Crystal, Space group, Case, Functional, Result
ordered Sn0.125Si0.875, Cm, -, HSE06, softest optical mode frequency at q = 0 (negative if unstable) 77.86 1/cm
Ca3SeTe2, Immm, -, r²SCAN, softest optical mode frequency at q = 0 (negative if unstable) 78.58 1/cm
Lu3P6YZr2, Amm2, -0.75% biaxial strain in the (010) plane, PBEsol, softest optical mode frequency at q = 0 (negative if unstable) 80.52 1/cm
HfMgO6Y2, R-3, -, HSEsol, softest optical mode frequency at q = 0 (negative if unstable) 130.0 1/cm
Br4K2RbTl, P2/m, +2.4% biaxial strain in the (001) plane, PBEsol, softest optical mode frequency at q = 0 (negative if unstable) 29.38 1/cm; ⟨ε∞⟩ 3.060; mean long-wavelength refractive index 1.749
B8NbV, C2/m, at 12 GPa, CHGNet 0.3.0 (machine-learned potential), softest optical mode frequency at q = 0 (negative if unstable) 126.7 1/cm
Nb5Ni, Cmmm, -, HSE06, softest optical mode frequency at q = 0 (negative if unstable) 76.62 1/cm
CaGePt2Ti, I-4m2, -, HISS, softest optical mode frequency at q = 0 (negative if unstable) 90.68 1/cm
CaCuIn2, Cmcm, -, r²SCAN, softest optical mode frequency at q = 0 (negative if unstable) 68.97 1/cm
AsIr2SbSe2, P2_1, -2.25% uniaxial strain along [001], PBEsol, softest optical mode frequency at q = 0 (negative if unstable) 105.5 1/cm; ⟨ε∞⟩ 17.87; mean long-wavelength refractive index 4.227
Mo4V, R-3m, -, HISS, softest optical mode frequency at q = 0 (negative if unstable) 226.8 1/cm
AgPbSc, F-43m, -, PBEsol, softest optical mode frequency at q = 0 (negative if unstable) 137.2 1/cm